First-principles data

HfZrSiGeO8 (space group I-4m2) by RPBE (remark: doubtful: it includes the strain energy of another functional's geometry) → mixing energy relative to HfZrSi₂O₈ and HfZrGe₂O₈ in the I-4m2 structure 8.077 meV per atom